DFT results

r2SCAN+rVV10 on rescaled r2SCAN geometries predicts that the bound S–vacancy pair, with the vacancy on the Nb site, in NbAl3 in I4/mmm (vacancy creation plus S insertion beside 8 Al, H2S dissociating to supply S and give off H2, removed Nb at the pure element's chemical potential) (remark: not checked against measurements) has an E_sol (no ZPE) of 2.50 eV and a heat of solution with the ZPE correction calculated in r2SCAN of 2.42 eV.
RPBE on r2SCAN geometries predicts that Pd substituting for Rh in RhSi in Pnma (chemical-potential range limited by precipitation of the pure elements or by vacancies forming spontaneously, without other compounds as competing phases) (remark: not checked against measurements) has a heat of solution of bulk palladium at the Rh-rich limit of 0.48 eV and a heat of solution of bulk palladium at the Si-rich limit of -1.10 eV.
r²SCAN predicts that a substitutional Rh dopant in Os in P6_3/mmc (remark: not checked against measurements) has a solution energy of Rh relative to bulk Rh of 0.14 eV.
optB86b-vdW on r2SCAN geometries gives Fe substituting for Si in TiSi in Pnma (remark: not checked against measurements) a solution energy of Fe relative to bulk Fe and bulk Si of 1.50 eV.